Simulation summary

Calculations on In₄SiO₈ (space group C2/m, no. 12) with WC yield an electron effective mass m* of 0.21 m₀.

Calculations on Ba2BiPO6 (space group Fm-3m) with HSE06 yield an electron effective mass m* of 0.43 m₀.

Calculations on Cd₂SiGeP₃Sb (space group P1, no. 1) with PBEsol yield an electron effective mass m* of 0.10 m₀.

With HISS+SOC, we obtain for Cd₂UO₅ (space group C2/c, no. 15) (under biaxial strain of +3% in the (001) plane) (remark: doubtful) an electron effective mass m* of 7.63 m₀.